Simulation summary

Calculations on a surface Ta atom (bonded to 5 N, and to C of the adsorbate; 0.7 Å below the adsorbate-free surface's top heavy atom) beside reacted SiMe3(NHSiMe3) (split into C3H10NSi (on Ta) and C3H9Si (on Ta)) on bare cubic TaN(100), distorted (coverage 0.65 per nm²) with r2SCAN ΔSCF on r2SCAN+rVV10 geometries (remark: its lab check passed, but had no case like this; the thin slab distorts; the surface is metastable, as it has a lower form; the slab is probably too thin, so it may be 0.4 eV off; its calibration, in a metal, may not carry over; other products may be lower) yield a Ta 4f7/2 binding energy (referenced to the Fermi level, calibrated to one measured line) of 23.93 eV.

Calculations on an In atom (bonded to 4 O; to 5 O without the defect; 2.31 Å from the defect) at an O vacancy (charge +2; the missing O was bonded to 4 In; nearest metals In at 2.1 Å, In at 2.3 Å, In at 2.3 Å, In at 2.6 Å and Zn at 3.0 Å) in amorphous indium zinc oxide with an atomic In:Zn ratio of 1:1 with r2SCAN (remark: not checked against measurements; a learned potential made the glass; without the cell's charged background, about 0.2 eV higher per unit of positive charge; with the core hole its sign may differ) yield an initial-state In 1s binding energy relative to the average for indium in the defect-free film of 0.05 eV and an initial-state In 1s core-level binding energy shift relative to the same atom in the defect-free structure of 0.24 eV.

Calculations on dissociation of Cl from adsorbed SiClOC(CH3)(CHC(CH3)(O)), leaving SiOC(CH3)(CHC(CH3)(O))* with Cl* also adsorbed, on the Co/Si-terminated (100) facet of CoSi with rev-vdW-DF2 (remark: this method missed its lab check; a lower path, on which other bonds change too, may exist) yield an activation energy from the adsorbed reactant of 0.60 eV.

With LAK, we obtain for ZrMoP (P-62m, hexagonal) (crystal structure from r2SCAN) a ballistic-limit conductance per cross-sectional area, current crossing the (0001) plane of 0.358 ×10¹⁵ S/m², a ballistic-limit conductance per cross-sectional area, current crossing the (10-10) plane of 0.223 ×10¹⁵ S/m², a ballistic-limit conductance per cross-sectional area, current crossing the (11-20) plane of 0.226 ×10¹⁵ S/m² and a ballistic-limit conductance per cross-sectional area, current crossing the (10-11) plane of 0.334 ×10¹⁵ S/m².

Calculations on one Cl2 molecule in Si40O40N18C10H14 model of amorphous SiOCN with 11 at.% hydrogen (bottleneck ring of one model cell (8 Si, 1 C, 2 N, 5 O), center-to-nearest-atom distance 2.14 Å in the undisturbed glass, minimum contact distance 2.41 Å (Cl···H)) with rev-vdW-DF2 on r2SCAN+rVV10 geometries (remark: not checked against measurements; the glass is a bond-switching model; for the intact gas, which may also react with the glass) yield an activation energy for permeation, from the gas phase to the top of the easiest path through the glass of 0.63 eV and a diffusion barrier (highest point on the lowest-barrier path through the glass, relative to the lowest-energy site) of 1.03 eV.

With B3LYP-D4/C-PCM, we obtain for the first transition state in the aqueous cleavage of the Mo-O bond of MoO2(OH)-OMoO2OH (a cluster model of MoO3) by H2PO4⁻ (3 further explicit waters, etchant at 1 mol/L, a path on which the metal first binds the new group; at this point: Mo-O forms and H transfer) a molybdenum–oxygen separation along the bond to the leaving group of 1.879 Å, an absolute value of the imaginary frequency of 424 cm^-1, an internuclear distance of the nascent Mo–O bond of 2.606 Å and a ∠(incoming group···central atom–leaving group) of 76 deg.

With r2SCAN+rVV10, we obtain for Fe-doped polar orthorhombic HfO2 (Pca2₁) with Fe on 18.8% of cation sites and charge-compensating vacancies on 4.69% of O sites (σ = 0, single SQS configuration, Hf26Fe6O61) (remark: not checked against measurements) a calculated band gap (counting any defect levels) of 1.6 eV.

Calculations on gaseous PH(NMe2)⁺ (singlet, cation of: (dimethylamido)hydridophosphorus) with ωB97X-D3(BJ) yield a zero-point vibrational energy of 2.548 eV.

Calculations on a vdW bilayer of GaS with zero twist angle and AbbA BccB stacking (sites labeled bottom to top, uppercase for anions, external vertical field D/ε0, upward taken as positive, frozen geometry, potential in the vacuum above minus that below, external linear potential removed) with r2SCAN+rVV10 (remark: not checked against measurements) yield a potential step ΔV under a vertical field of -2 V/nm of -2492.6 mV, a potential step ΔV under a vertical field of -1 V/nm of -1251.3 mV, a potential step ΔV under a vertical field of -0.4 V/nm of -506.7 mV, a potential step ΔV under a vertical field of 0 V/nm of -10.3 mV, a potential step ΔV under a vertical field of 0.4 V/nm of 486.2 mV and a potential step ΔV under a vertical field of 1 V/nm of 1230.7 mV.

Calculations on an In atom (bonded to 5 O; to 6 O without the defect; 2.20 Å from the defect) at an O vacancy (charge +2; the missing O was bonded to 1 In, 2 Ga and 1 Zn; nearest metals In at 2.2 Å, Ga at 2.2 Å, Ga at 2.4 Å, Zn at 3.1 Å and Ga at 3.2 Å) in amorphous InGaZnO_x (In/Ga/Zn molar ratio 4/2/3) with r2SCAN (remark: not checked against measurements; a learned potential made the glass; the structure isn't a minimum in HSE06; without the cell's charged background, about 0.2 eV higher per unit of positive charge; with the core hole its sign may differ) yield an initial-state In 1s binding energy relative to the average for indium in the defect-free film of 0.43 eV and an initial-state In 1s core-level binding energy shift relative to the same atom in the defect-free structure of 0.46 eV.

With PBE0-D3(BJ)//ωB97X-D3(BJ), we obtain for the gas-phase dissociative electron attachment e⁻ + GaMe(NCO) → Ga(NCO)⁻ + CH3 (remark: not checked against measurements) a thermochemical threshold at 0 K of 0.58 eV.

With scalar-relativistic MP2, we obtain for a pair of neutral O and Cd atoms in vacuum (lowest electronic state found, head-on collision, vs. center-of-mass energy) (remark: not checked against measurements) an internuclear separation at closest approach for E = 1000 eV of 0.4596 Å and an internuclear separation at closest approach for E = 3000 eV of 0.2973 Å.

Calculations on As-site-doped GaAs (F-43m) with 3.4×10²⁰ Ge atoms per cm³ (1.56% of that sublattice) (neutral dopants arranged periodically, fixed undoped r2SCAN cell, without spin-orbit interaction) with TASK on r2SCAN geometries (remark: not checked against measurements) yield a Fermi level depth below the valence band maximum (undoped host, rigid-band approximation, same hole concentration) of 0.151 eV and a DOS at the Fermi level in the rigid-band approximation (undoped host, same hole density) of 3.5e+21 per eV per cm³.

With ωB97M-V//ωB97X-D3(BJ), we obtain for the gas-phase dissociation n-C4F9 → CF3CF2CF2CF + F (parent molecule: nonafluorobutyl radical) (remark: not checked against measurements) a dissociation energy at 0 K of 4.69 eV.

With LAK on r2SCAN geometries, we obtain for an O atom (bonded to 3 In and 1 Ga; 3.60 Å from the defect) at an O vacancy (charge 0; the missing O was bonded to 3 In; nearest metals In at 1.7 Å, In at 1.9 Å, In at 2.6 Å, Ga at 3.4 Å and Ga at 3.5 Å) in amorphous indium gallium oxide with an atomic In:Ga ratio of 1:1 (remark: such values missed their lab check; a learned potential made the glass) a ¹⁷O NMR quadrupolar coupling parameter C_Q of 1.76 MHz.

Calculations on the gas-phase reaction SiH(CH3)3 → Si(CH3)2 + CH4 with r2SCAN+rVV10//PBE0-D3(BJ) (remark: the same calculation in ωB97M-V missed its lab check on main-group barriers) yield an activation enthalpy ΔH‡ at 298 K, one step of 298.9 kJ/mol.

Calculations on As on Al's site in α-Al2O3 (R-3c) (charge 0) with r2SCAN (remark: such values missed their lab check) yield an O 1s ΔBE (initial state, defective minus perfect crystal, 3-atom average at 2.0 Å from the defect center) of 0.08 eV, an O 1s ΔBE (initial state, defective minus perfect crystal, 3-atom average at 2.1 Å from the defect center) of 0.21 eV, an O 1s ΔBE (initial state, defective minus perfect crystal, 3-atom average at 3.2 Å from the defect center) of 0.05 eV, an O 1s ΔBE (initial state, defective minus perfect crystal, 3-atom average at 4.2 Å from the defect center) of -0.12 eV and an O 1s ΔBE (initial state, defective minus perfect crystal, 2-atom average at 5.0 Å from the defect center) of 0.09 eV.

Calculations on the reaction Si-O + HBr → Si-Br + H-O of one molecule with one Si-O bond in organosilicate glass (SiCOH) with CH3/Si = 1 (Si22C22O33H66 model) (lowest value found among bonds of this type) with r2SCAN+rVV10 (remark: this method missed its lab check on reaction energies; the glass is a bond-switching model) yield an energy change on reaction, starting from the free gas and the gas-free glass (negative when favoured) of -0.27 eV.

With r2SCAN on r2SCAN+rVV10 geometries, we obtain for one He atom in amorphous-phase Si2N2O (most favorable site in one cell, center to nearest glass atom 2.48 Å before insertion, shortest contact after insertion 2.50 Å for He–O) (remark: not checked against measurements; a learned potential made the glass) an E(host + dissolved gas) − E(host) − E(free gas) of 0.13 eV.

Calculations on a Ga atom (bonded to 4 O; 3.05 Å from the defect) at interstitial H (charge +1; as a hydroxyl; nearest metals Ga at 2.4 Å, Ga at 2.6 Å, Zn at 2.6 Å, Zn at 2.9 Å and Ga at 3.0 Å) in low-density non-crystalline InGaZnO4 (mass density 5.53 g/cm³) with r2SCAN (remark: not checked against measurements; a learned potential made the glass; without the cell's charged background, about 0.2 eV higher per unit of positive charge; with the core hole its sign may differ) yield an initial-state Ga 1s binding energy relative to the average for gallium in the defect-free film of 0.56 eV and an initial-state Ga 1s core-level binding energy shift relative to the same atom in the defect-free structure of 0.09 eV.

With CCSD(T)//ωB97X-D3(BJ), we obtain for the gas-phase dissociative ionization e⁻ + NbO(OMe)2 → Nb(OMe)2 + O⁺ + 2 e⁻ (remark: not checked against measurements; a large triples correction) a thermochemical threshold at 0 K of 20.80 eV.

Calculations on the gas-phase dissociation Ge(tBu)Cl3 → Ge(tBu)Cl2 + Cl with r2SCAN-D4//ωB97X-D3(BJ) (remark: not checked against measurements) yield a dissociation energy at 0 K of 3.92 eV.

Calculations on AgMo6Te6 (C2/m) (r2SCAN structure, axes b < c < a) with PBEsol (remark: without dispersion, so weakly bound layers or chains may lie too far apart) yield a ρλ product (constant mean free path, from the direction-averaged conductivity) of 71.5 ×10⁻¹⁶ Ω m².

With r2SCAN ΔSCF, we obtain for a Ga atom (neighbours O at 1.84, 1.84, 1.87 and 1.87 Å; nearest metal Zn at 2.86 Å; 3.72 Å from the defect) at interstitial H (charge +1; as a hydroxyl; nearest metals Zn at 2.3 Å, Zn at 2.3 Å, Zn at 2.5 Å, In at 2.6 Å and In at 2.7 Å) in amorphous InGaZnO_x (In/Ga/Zn molar ratio 3/1/2) (remark: not checked against measurements; a learned potential made the glass; without the cell's charged background, about 0.2 eV higher per unit of positive charge) an EB(Ga 2p) − ⟨EB(Ga 2p, defect-free film)⟩ of -0.02 eV.

With transition-state theory on optB88-vdW//r2SCAN+rVV10, we obtain for the reaction BuSH → SBu* + H* (by S-H scission, on the surface's metal atoms; BuSH = butanethiol) on W(110), with half a layer of O in threefold hollows (2×1) (1.13 nm² cell, gas at 10 Pa) (remark: r2SCAN+rVV10 missed its lab check on sticking probabilities) a log10 of the net turnover frequency in s⁻¹ at 150 °C, neglecting competing reactions of 4.4, a log10 of the net turnover frequency in s⁻¹ at 250 °C, neglecting competing reactions of 4.4, a log10 of the net turnover frequency in s⁻¹ at 350 °C, neglecting competing reactions of 4.3 and a log10 of the net turnover frequency in s⁻¹ at 450 °C, neglecting competing reactions of 4.3.

Calculations on dissociative electron ionisation of an isolated WF3Cl molecule giving neutral WF3, Cl⁺ and 2 outgoing electrons with CCSD(T)//ωB97X-D3(BJ) (remark: not checked against measurements; a ground state's spin is unsure) yield a thermochemical threshold at 0 K of 16.72 eV.

Calculations on the removal of NH2 from gaseous GeCl2(NH2) to leave GeCl2 with B2GP-PLYP-D3(BJ)//ωB97X-D3(BJ) (remark: not checked against measurements) yield a dissociation energy at 0 K of 1.62 eV.

Calculations on a Pbcn HfO2 (110) slab in vacuum (4 cation layers) (indexed with a = 4.9 Å, b = 5.7 Å, c = 5.2 Å, coverage of 3 H2O per 39 Å² on each surface) with LDA on r2SCAN+rVV10 geometries (remark: not checked against measurements) yield a ΔE vs. bulk m-phase (P21/c) and free H2O at 0 K of 5.2 meV per cation and a relative energy of the parent bulk polymorph, referenced to bulk monoclinic P21/c of 184.9 meV per cation.

Calculations on the gas-phase oxidative addition MoCp(CO)(NO) + H2O → MoHCp(OH)(CO)(NO) with transition-state theory with Eckart tunneling on ωB97M-V//ωB97X-D3(BJ) (ωB97X-V for some structures) (remark: this method missed its lab check on rates; may be far slower at low pressure) yield a log10 of the per-collision reaction probability at 100 °C in the high-pressure limit of -6.1, a log10 of the per-collision reaction probability at 200 °C in the high-pressure limit of -5.9, a log10 of the per-collision reaction probability at 300 °C in the high-pressure limit of -5.6 and a log10 of the per-collision reaction probability at 400 °C in the high-pressure limit of -5.4.

With r2SCAN with half a core hole, we obtain for an O atom (of a hydroxyl; neighbours Ga at 1.85 Å (which has 4 O), Ga at 1.94 Å (5 O); H at 1.008 Å; 1.01 Å from the defect) at interstitial H (charge +1; as a hydroxyl; nearest metals Ga at 2.2 Å, Ga at 2.3 Å, Ga at 2.6 Å, Ga at 2.9 Å and Ga at 2.9 Å) in Ga2O3 with an amorphous structure (smeared by 1 eV, energy axis anchored to the peak position measured for ZnO) (remark: not checked against measurements; a learned potential made the glass; includes a lasting rearrangement of the glass) an O K-edge absorption cross section at the 1st of 2 peaks of 0.86 Mb and an absolute height of the 2nd of 2 peaks in the oxygen K-edge absorption spectrum of 1.63 Mb.

With RPBE, we obtain for the Al vacancy on Al-terminated D513 Ni2Al3(10-10) (lowest-energy termination, no surface reconstruction) (remark: not checked against measurements) an effective energy of formation at 300 °C with respect to the bulk stoichiometric crystal of 0.62 eV.

Calculations on bcc Mo(211) with 8.2 F atoms per nm², deposited at random and annealed (mean of 2 samples, 146 Å² surface cell) with LAK + Boltzmann transport (remark: the same calculation in r2SCAN missed its lab check) yield a fraction of drift momentum lost in surface scattering, 1 - p (0 if specular) of 0.570, a surface-scattering contribution to the resistivity–thickness product per surface, thick-film limit, averaged over current directions of 6.76 μΩ cm nm, an excess resistivity × film thickness per surface, thick-film limit, for current flow along [1-1-1] of 6.10 μΩ cm nm and an excess resistivity × film thickness per surface, thick-film limit, for current flow along [01-1] of 7.43 μΩ cm nm.